{"formula": "RbAgZnTe2", "sg": "Cmme, orthorhombic", "xc": "r²SCAN+rVV10", "calculated min. direct gap (incl. SOC) [eV]": 2.06}
{"formula": "TlAgLaCl5", "sg": "C2/c", "xc": "r²SCAN+rVV10", "calculated min. direct gap (incl. SOC) [eV]": 3.67}
{"formula": "ordered Cs0.5Rb0.5SbO2", "sg": "C2, monoclinic", "xc": "r2SCAN", "calculated min. direct gap (incl. SOC) [eV]": 2.74}
{"formula": "SrGaH4I", "sg": "C2/m, monoclinic", "xc": "r2SCAN", "calculated min. direct gap (incl. SOC) [eV]": 4.02}
{"formula": "Li3BaSb2", "sg": "C2/m, monoclinic", "xc": "r²SCAN+rVV10", "calculated min. direct gap (incl. SOC) [eV]": 0.66}
{"formula": "Th2H2TeSe2", "sg": "R-3m, rhombohedral", "xc": "r²SCAN+rVV10", "calculated min. direct gap (incl. SOC) [eV]": 2.62}
{"formula": "Li6Pb2O7", "sg": "P-1, triclinic", "xc": "r2SCAN", "calculated min. direct gap (incl. SOC) [eV]": 1.98}
{"formula": "Tl2HgCl4", "sg": "Pbam", "xc": "r²SCAN+rVV10", "calculated min. direct gap (incl. SOC) [eV]": 2.65}